Computed values

With r²SCAN+rVV10 with HSE06 band edges, we obtain for the AgInS2(110)/GeS(100) interface a valence offset (film less substrate) of -0.59 eV and a conduction offset (film less substrate) of -0.82 eV.